{"formula": "Al3GaP3As", "sg": "Pmm2", "xc": "r2SCAN+D3(BJ)-ATM", "min. optical phonon freq. at Γ (imag. as negative) [cm⁻¹]": 94.73, "average high-frequency dielectric constant": 8.035, "static refractive index n(0) averaged over directions": 2.835}
{"formula": "TaP", "sg": "I41md, tetragonal", "case": "ε_[110] = -0.8%, uniaxial", "xc": "r2SCAN", "min. optical phonon freq. at Γ (imag. as negative) [cm⁻¹]": 142.2}